Calculated properties

| Formula | System | Functional | Remark | Lowest segregation energy, referenced to a substitutional site in bulk Mo (negative values favour segregation) [eV] |
|---|---|---|---|---|
| W at the [-111] Σ13 (431) symmetric tilt grain boundary in bcc Mo | area per solute atom of 1.01 nm² | RPBE | the same calculation in r2SCAN missed its lab check | 0.02 |